Simulation summary

| compound | method | remark | hole barrier height [eV] |
|---|---|---|---|
| crystalline Nb3Ta on amorphous Al2O3 with 4.5 O/nm² between them | r2SCAN with HSE06 band edges | a learned potential made the glass; doubtful | 4.241 |